{"formula": "Al5N6Sc", "sg": "P3m1, trigonal", "case": "-3% biaxial strain in the (0001) plane", "xc": "DFT (r2SCAN)", "εzz (z normal to the (0001) plane) [%]": 1.800}
{"formula": "BaCN2", "sg": "R-3m, rhombohedral", "case": "-0.5% biaxial strain in the (0001) plane", "xc": "hybrid DFT (HSE06)", "εzz (z normal to the (0001) plane) [%]": 0.404}
{"formula": "AsIn4P2Sb", "sg": "P3m1, trigonal", "case": "-1% biaxial strain in the (0001) plane", "xc": "DFT (r2SCAN)", "εzz (z normal to the (0001) plane) [%]": 0.545}
{"formula": "LuNaS2", "sg": "R-3m, rhombohedral", "case": "+3% biaxial strain in the (0001) plane", "xc": "DFT (r2SCAN)", "εzz (z normal to the (0001) plane) [%]": -1.900}
{"formula": "In2Al5As4P3", "sg": "R3m", "case": "-1% biaxial strain in the (0001) plane", "xc": "DFT (r2SCAN)", "εzz (z normal to the (0001) plane) [%]": 0.521}
{"formula": "ordered Ba0.5Ca0.5S", "sg": "R-3m, rhombohedral", "case": "+0.8% biaxial strain in the (0001) plane", "xc": "hybrid DFT (HSE06)", "εzz (z normal to the (0001) plane) [%]": -0.611}
{"formula": "2H-S2Ta", "case": "-3% biaxial strain in the (0001) plane", "xc": "r2SCAN+D3(BJ)", "εzz (z normal to the (0001) plane) [%]": 0.667}
{"formula": "BeZnTe2", "sg": "R3m", "case": "+1.2% biaxial strain in the (0001) plane", "xc": "DFT (r2SCAN)", "εzz (z normal to the (0001) plane) [%]": -0.558}